Computed values

ilmenite-type zinc metasilicate (R-3), -2.25% uniaxial strain along [1-100], other dimensions held | MACE-MPA-0 (machine-learned potential) | lowest optical phonon at the zone centre (negative if imaginary) 135.2 cm⁻¹